formula & space group & functional & mean density of states in a window of roughly ±0.2 eV centred on E_F [states/eV per atom] \\
\hline
Zr5W & C2/m, #12 & r2SCAN+SOC & 1.252 \\